Crystal	Symmetry	Case	Theory	Remark	Formation energy E_f [eV]
monoclinic In₅S₇	C2/m, monoclinic	neutral In vacancy (site 3 of 3), in the sulfur-rich limit, using a cell of 36 atoms	SOGGA	doubtful: it includes the strain energy of another functional's geometry	-0.39